Calculated properties

| formula | system | functional | remark | alloy formation energy referenced to the corresponding CrSe2 and PtSe2 sheets [meV per atom] |
|---|---|---|---|---|
| CrPt3Se8 | 2D sheet | PET-OMat-S (machine-learned potential) | not the ground state; doubtful: the cell and its end members may not have kept one structure | 35.09 |